| Crystal | Symmetry | Theory | DOS within ~0.2 eV of EF [states/eV per atom] | Spin polarization around the Fermi energy [%] | Largest local magnetic moment (spin contribution) [Bohr magnetons] |
|---|---|---|---|---|---|
| TaRuO₄ | Cmmm | revTPSS | 0.447 | -54.35 | 0.804 |